First-principles data

formula & case & theory & remark & result \\
\hline
In-Sb bond breaking by OH⁻(aq) in InSb modeled as an In(OH)$_2$(H$_2$O)-SbH$_2$ cluster & 3 further explicit waters, etchant at 1 mol/L, hydrolysis & PBE0-D3(BJ)/SMD//B3LYP-D4 & this method missed its lab check; includes the metal's uptake of water; the metal may hold too few waters & ΔG of the reactant complex vs. separated reactants (25 °C) -36.1 kJ/mol; Gibbs energy of the intermediate relative to the separated reactants (with the bond broken and no new group other than water on the metal, 25 °C) 64.8 kJ/mol; TS2 free energy referenced to the free reactants (H-transfer step, T = 25 °C) 94.9 kJ/mol; relative free energy of the product complex (PC) at 25 °C, with the sum of the isolated reactants set to zero 32.4 kJ/mol \\
attack of aqueous HO$_2$⁻ on the Si model cluster SiH(SiH$_3$)$_2$-SiH$_3$ that splits the Si–Si bond while preserving the anion's O–O linkage & 3 further explicit waters, etchant at 1 mol/L, associative path & DLPNO-CCSD(T)/CBS//B3LYP-D4 plus ωB97M-V/SMD solvation & this method missed its lab check & ΔG of the reactant complex vs. separated reactants (25 °C) 29.5 kJ/mol; G(TS1) − G(separated reactants) for Si–O formation at 25 °C 41.1 kJ/mol; G(adduct intermediate) − G(separated reactants) at 25 °C 31.8 kJ/mol; TS2 free energy referenced to the infinitely separated reactants (Si–Si bond rupture and H transfer, 25 °C) 91.1 kJ/mol; relative free energy of the product complex (PC) at 25 °C, with the sum of the isolated reactants set to zero -34.2 kJ/mol \\
the aqueous cleavage of the Si-N bond of Si(CH3)3-NHSiH3 (a cluster model of SiCN) by HF with H3O⁺ & 3 further explicit waters, etchant at 1 mol/L, its parts already together, direct path with no adduct & r2SCAN-D4/SMD//B3LYP-D4 & this method missed its lab check & ΔG of the reactant complex vs. separated reactants (25 °C) -3.3 kJ/mol; G(TS) − G(separated reactants) at 25 °C for forming Si-F, breaking Si-N and transferring H 24.9 kJ/mol; relative free energy of the product complex (PC) at 25 °C, with the sum of the isolated reactants set to zero -58.8 kJ/mol \\
F⁻-mediated splitting of GeH$_2$(SiH$_3$)-SiH$_3$ (SiGe model cluster) at its Ge–Si bond under aqueous conditions & 3 further explicit waters, etchant at 1 mol/L, direct path with no adduct & DLPNO-CCSD(T)/CBS//B3LYP-D4 plus ωB97M-V/SMD solvation & this method missed its lab check & ΔG of the reactant complex vs. separated reactants (25 °C) 39.3 kJ/mol; Gibbs energy of the first transition state relative to the separated reactants (Ge-F forms, Ge-O forms and Ge-Si breaks, 25 °C) 184.2 kJ/mol; Gibbs energy with respect to the infinitely separated reactants of the intermediate with the bond cleaved and a new group attached to the centre at 25 °C 182.1 kJ/mol; TS2 free energy referenced to the free reactants (H-transfer step, T = 25 °C) 187.1 kJ/mol; relative free energy of the product complex (PC) at 25 °C, with the sum of the isolated reactants set to zero 72.9 kJ/mol \\
aqueous cleavage of the Si-Si bond of SiH-Si across the dimer of a nine-atom cage cut from Si(100) and capped with H (a cluster model of silicon) by HF & 3 further explicit waters, etchant at 1 mol/L, direct path with no adduct & LC-ωPBE-D3(BJ)/SMD//B3LYP-D4 & this method missed its lab check & ΔG of the reactant complex vs. separated reactants (25 °C) 25.6 kJ/mol; Gibbs energy with respect to the infinitely separated reactants of the intermediate with the bond cleaved and a new group attached to the centre at 25 °C 105.9 kJ/mol; relative free energy of the product complex (PC) at 25 °C, with the sum of the isolated reactants set to zero -31.9 kJ/mol \\
Si-Ge bond breaking by OH⁻(aq) in SiGe modeled as a SiF$_3$-GeH$_3$ cluster & 3 further explicit waters, etchant at 1 mol/L, associative path & ωB97M-V/SMD//B3LYP-D4 & this method missed its lab check & ΔG of the reactant complex vs. separated reactants (25 °C) 32.6 kJ/mol; relative Gibbs energy of intermediate 1 (adduct, 25 °C, separated reactants = 0) 18.8 kJ/mol; ΔG of the second intermediate vs. separated reactants (adduct, 25 °C) -69.7 kJ/mol; G$_{rel}$ of the 3rd TS (Si-Ge bond-breaking step, T = 25 °C, zero at isolated reactants) -19.4 kJ/mol; G$_{rel}$ of intermediate 3 (bond cleaved, new substituent on the central atom, 25 °C, zero at isolated reactants) -36.9 kJ/mol; Gibbs energy of the fourth intermediate relative to the separated reactants (with the bond broken and a new group on the center, 25 °C) -42.2 kJ/mol \\
aqueous-phase scission of the germanium–oxygen bond in GeF$_3$-OGe(OH)$_3$ (a molecular model for GeO$_2$) by HF & 3 further explicit waters, etchant at 1 mol/L, associative path & LC-ωPBE-D3(BJ)/SMD//B3LYP-D4 & this method missed its lab check & ΔG of the reactant complex vs. separated reactants (25 °C) 20.6 kJ/mol; relative Gibbs energy of intermediate 1 (adduct, 25 °C, separated reactants = 0) -35.2 kJ/mol; ΔG(separated reactants → transition state 2) for forming the Ge–O bond at 25 °C -19.0 kJ/mol; ΔG of the second intermediate vs. separated reactants (adduct, 25 °C) -37.2 kJ/mol; Gibbs free energy change for forming the third intermediate (adduct) from the isolated reactants at 25 °C -45.1 kJ/mol; G(INT4, adduct) − G(separated reactants) at 25 °C -32.1 kJ/mol \\
reaction in which HF$_2$⁻ cleaves the Hf–N bond of Hf(OH)$_3$-NH$_2$, a model fragment of an oxidised hafnium nitride surface, in an aqueous medium & 3 further explicit waters, etchant at 1 mol/L, a path on which the metal first binds the new group & ωB97M-V/C-PCM//B3LYP-D4 & this method missed its lab check; includes the metal's uptake of water; the metal may hold too few waters & ΔG of the reactant complex vs. separated reactants (25 °C) -152.3 kJ/mol; G(TS1) − G(separated reactants) for Hf–F formation at 25 °C -116.2 kJ/mol; ΔG of the first intermediate (bond unbroken, new non-aqua ligand on the metal) vs. separated reactants at 25 °C -198.0 kJ/mol; ΔG(separated reactants → transition state 2) for forming the Hf–F bond at 25 °C -136.0 kJ/mol; second-intermediate free energy referenced to the free reactants (bond not yet broken, entering group other than water bonded to the metal, 25 °C) -238.1 kJ/mol; G$_{rel}$ of the 3rd TS (Hf-N bond-breaking step, T = 25 °C, zero at isolated reactants) -173.2 kJ/mol \\